DFT results

HSE06 on r²SCAN geometries run on InGaZnO4 (amorphous, low density, 4.75 g/cm³), O atom (bonded to 1 Ga and 2 Zn; 3.24 Å from the defect) at an O vacancy (charge +2; the missing O was bonded to 1 In, 1 Ga and 1 Zn; nearest metals Zn at 2.0 Å, In at 2.3 Å, Ga at 2.9 Å, Zn at 3.2 Å and Ga at 3.3 Å) (remark: such values missed their lab check; a learned potential made the glass) finished: C_Q(¹⁷O) = 4.57 MHz